First-principles data

Al$_{3}$Sc intermetallic [Pm$\bar{3}$m, no. 221], shear displacement of 1/6[11$\bar{2}$] across the (111) slip plane, slip between atomic layers 2.29 Å apart, 3% compression along the plane normal, energies as enthalpies at fixed normal stress by PBEsol on r2SCAN geometries (remark: not checked against measurements) → unstable stacking fault energy (relaxed only along the normal) 704 mJ/m², fault energy after the whole slip (relaxed only along the normal) 660 mJ/m²